NaYbAs₂O₇ (C2); r²SCAN; magnetic moment 0.1 μB/atom